{"formula": "Hf2V3N5(30-1)", "sg": "No. 12", "xc": "r2SCAN", "work function [eV]": 2.76}
{"formula": "caesium tellurate(100)", "sg": "No. 62", "xc": "r2SCAN", "specific surface energy [J/m^2]": 0.24}
{"formula": "YZrCo2(001)", "sg": "No. 38", "case": "NSP calculation", "xc": "PBEsol", "specific surface energy [J/m^2]": 1.24}
{"formula": "SrCu2TiS4", "sg": "No. 40", "xc": "r²SCAN+rVV10", "volume per atom [Å^3/atom]": 20.8}
{"formula": "Mg3AsI3", "sg": "No. 164", "xc": "HSE06", "calculated bandgap energy [eV]": 2.80}
{"formula": "Zn2SiS4(001)", "sg": "No. 62", "xc": "r²SCAN+rVV10", "specific surface energy [J/m^2]": 0.49}
{"formula": "Pb3As2S8", "sg": "R-3c", "xc": "r2SCAN", "formation energy per atom [eV atom⁻¹]": -0.37}
{"formula": "BeB12H12", "sg": "No. 15", "xc": "HSEsol", "formation energy per atom [eV atom⁻¹]": -0.21}
{"formula": "TaW2Al(001)", "sg": "No. 129", "xc": "r2SCAN", "specific surface energy [J/m^2]": 1.00}
{"formula": "Ba2AuI3", "sg": "P21/m", "case": "(210) surface", "xc": "r²SCAN+rVV10", "specific surface energy [J/m^2]": 0.37}
{"formula": "CsLuHf2O6", "sg": "R-3", "xc": "r2SCAN", "shear modulus of elasticity [GPa]": 29, "tensile modulus [GPa]": 73}
{"formula": "Sc6Rh8Hg3", "sg": "No. 123", "xc": "r2SCAN", "net magnetization [Bohr magnetons per atom]": 0.00}
{"formula": "Ti2Al5Ge(112)", "sg": "No. 115", "case": "slab: large", "xc": "the study of adsorption in BEEF-vdW (on RPBE's structures)", "BEEF-vdW error estimate for E_ads(H) [eV]": 0.07, "BEEF-vdW error estimate for E_ads(N) [eV]": 0.39, "BEEF-vdW ensemble uncertainty in the adsorption energy difference between H and N [eV]": 0.34}
{"formula": "ordered NiGa0.25Al0.75", "sg": "No. 191", "xc": "r2SCAN", "calculated density [g cm⁻³]": 5.80, "formation energy ΔEcp relative to the most competing phases [meV/atom]": 125, "cohesive energy per atom [eV atom⁻¹]": 4.50, "DOS(EF) [per eV per atom]": 0.35}
{"formula": "Zn2GaPN4", "sg": "No. 82", "xc": "HSE06", "calculated bandgap energy [eV]": 3.94}
{"formula": "barium monouranate(101)", "sg": "No. 57", "xc": "r²SCAN+rVV10", "specific surface energy [J/m^2]": 0.98}
{"formula": "Sr8Sn7AsO24(212)", "sg": "No. 1", "xc": "r2SCAN", "specific surface energy [J/m^2]": 1.26}
{"formula": "Sm4Re3Al5(010)", "sg": "No. 20", "xc": "PBEsol", "specific surface energy [J/m^2]": 1.47}
{"formula": "RbGd2H2S2", "sg": "No. 194", "xc": "r2SCAN", "remark": "the magnetic order is undecided", "net magnetization [Bohr magnetons per atom]": 2.11}
{"formula": "Sn3Ta2NbSe6", "sg": "P63", "xc": "r²SCAN+rVV10", "volume per atom [Å^3/atom]": 23.0}
{"formula": "PdTl2", "sg": "No. 140", "xc": "PBEsol", "formation energy per atom [eV atom⁻¹]": -0.17}
{"formula": "Ca10FeMo9O40", "sg": "I-4", "xc": "r²SCAN+U", "volume per atom [Å^3/atom]": 12.9}
{"formula": "Cs2PdSb2", "sg": "No. 63", "xc": "r²SCAN+rVV10", "volume per atom [Å^3/atom]": 38.5}
{"formula": "Y3Hf4N8", "sg": "No. 166", "xc": "r2SCAN", "formation energy per atom [eV atom⁻¹]": -1.87}